At the DFT-HSE06 level, an O vacancy near the interface of amorphous Al2O3 on amorphous InGa3Zn2O8 (2.4 Å into the amorphous InGa3Zn2O8 from interface 1, at a site bonded to 2 Ga + 2 Zn) (remark: one site in one model; one charge is only metastable; the glass itself may hold the carrier; includes a wider rearrangement of the stack; not converged with the cell's size; a lower structure may be missing; this method missed its lab check) shows a trap energy E$_T$ − E$_V$ for the +2/+1 transition, with respect to the a-InGa$_3$Zn$_2$O$_8$ valence band of 2.89 eV, an E$_{CBM}$(a-InGa$_3$Zn$_2$O$_8$) − ε(+2/+1) of -0.03 eV, a trap energy E$_T$ − E$_V$ for the +2/+1 transition, with respect to the a-Al$_2$O$_3$ valence band of 2.65 eV and an E$_{CBM}$(a-Al$_2$O$_3$) − ε(+2/+1) of 2.79 eV.